{"formula": "InGa5PAs5", "sg": "Pm", "case": "neutral Ga vacancy (site 3 of 5), 24-atom cell", "xc": "r²SCAN", "calculated largest energy gap near the Fermi level [eV]": 0.682, "calculated energy separation between the highest filled and lowest empty states [eV]": 0.000}
{"formula": "Ta4CoP", "sg": "P4/mcc, tetragonal", "case": "(101) slab, 3.8 Å thin film", "xc": "BEEF-vdW", "electronic density of states near the Fermi level (within about 0.2 eV) [states/eV per atom]": 1.027}
{"formula": "CoNiInSb", "sg": "Pmma, orthorhombic", "xc": "r²SCAN", "a-axis length [angstrom]": 4.945, "lattice constant b [angstrom]": 4.030, "lattice parameter c [angstrom]": 6.907}
{"formula": "LaPtPdIn", "sg": "P-6m2, hexagonal", "case": "(11-20) slab, 4.6 Å thin film", "xc": "r2SCAN+SOC", "work function [eV]": 3.44}